DFT results

1. In₂Te₅ (C2/m, No. 12), sheet, 4 layers thick: LDA ionization potential 5.1 eV
2. ThOI₂ (R3m, No. 160), sheet, 1L: TASK ionization potential 6.2 eV